Calculated properties

Cd3In2S6 (space group Cm), (13-3) surface by r2SCAN+rVV10 -> surface energy 0.62 J/m²
inverse perovskite La3InO, (100) facet by r2SCAN+rVV10 -> surface energy 1.07 J/m²